r2SCAN+rVV10 gives the reaction Si-O + H2 → Si-H + H-O of one molecule with one Si-O bond in amorphous La2Si2O7 (at one 1.59 Å bond picked for a low transition state, with the attacked Si bonded to 4 O, and the leaving O to 1 Si and 2 La at angles of 94° and 114° to the bond, at the transition state) (remark: a learned potential made the glass; other bonds change too; the attacked bond doesn't fully break) a QTAIM charge of the attacked Si center of 3.22 e, an atoms-in-molecules (AIM) net charge of the leaving oxygen of -1.50 e, a q_Bader(attacking H of the molecule) of -0.63 e and a QTAIM charge of the transferred H atom of 0.64 e.
r2SCAN+rVV10 predicts that the reaction Si-H + NH3 → Si-NH2 + H2 of one molecule with one Si-H bond in Si-rich a-SiN:H with 13 at.% H (Si52N56H16 model) (at one 1.48 Å bond picked as typical, with the attacked Si bonded to H at 1.48, N at 1.75, N at 1.76 and Si at 2.25 Å, and the leaving H to 1 Si, with the molecule beside it, before it reacts) (remark: the glass is a bond-switching model) has a QTAIM charge of the attacked Si center of 1.86 e, an atoms-in-molecules (AIM) net charge of the leaving hydrogen of -0.65 e, an atoms-in-molecules (AIM) net charge of the molecule's nitrogen of -1.26 e and a QTAIM charge of the transferred H atom of 0.41 e.
r2SCAN+rVV10 gives the reaction Si-O + H2S → Si-SH + H-O of one molecule with one Si-O bond in PSG with a 1:8 P:Si atomic ratio (modeled as Si32P4O74) (reaction product at one 1.63 Å bond chosen for a low-energy saddle point, where the attacked Si had 4 O neighbours and the leaving O had 2 Si, its other bond lying at 127° to this one) (remark: the glass is a bond-switching model) a QTAIM charge of the attacked Si center of 3.14 e, an atoms-in-molecules (AIM) net charge of the leaving oxygen of -1.48 e, an atoms-in-molecules (AIM) net charge of the molecule's sulfur of -0.62 e and a QTAIM charge of the transferred H atom of 0.63 e.
r2SCAN+rVV10 predicts that the reaction Si-CH3 + H2S → Si-SH + CH4 of one molecule with one Si-CH3 bond in OSG (SiCOH) with one methyl group per Si atom (modeled as Si22C22O33H66) (at one 1.84 Å bond picked as typical, with the attacked Si bonded to O at 1.63, O at 1.63, O at 1.63 and C at 1.84 Å, and the leaving C to 3 H and 1 Si at angles of 111°, 111° and 111° to the bond, before the molecule comes) (remark: the glass is a bond-switching model) has a QTAIM charge of the attacked Si center of 3.16 e and an atoms-in-molecules (AIM) net charge of the leaving carbon of -0.75 e.
r2SCAN+rVV10 predicts that the reaction Si-O + HBr → Si-Br + H-O of one molecule with one Si-O bond in amorphous SiOₓ with x = 1.75 (modelled as Si40O70) (at one 1.63 Å bond picked as typical, with the attacked Si bonded to 4 O, and the leaving O to 2 Si at an angle of 137° to the bond, in the product) (remark: the glass is a bond-switching model) has a QTAIM charge of the attacked Si center of 3.11 e, an atoms-in-molecules (AIM) net charge of the leaving oxygen of -1.49 e, an atoms-in-molecules (AIM) net charge of the molecule's bromine of -0.66 e and a QTAIM charge of the transferred H atom of 0.67 e.